Simulation summary

[DFT-HSE06] Zr₂Ta₂MoC₅ (Imm2): D(E) averaged from about 0.4 eV below to about 0.4 eV above E_F = 0.270 states/eV per atom
[DFT (LDA)] CuSbSe (P2₁3): D(E) averaged from about 0.4 eV below to about 0.4 eV above E_F = 0.462 states/eV per atom